| Crystal | Symmetry | Method | Volume [Å³ per atom] |
|---|---|---|---|
| monoclinic Fe₂Ni₅ | C2/c, monoclinic | r2SCAN meta-GGA | 10.9 |
| tetragonal Sc₂Mg₂Rh | I4/mmm, tetragonal | r2SCAN meta-GGA | 20.5 |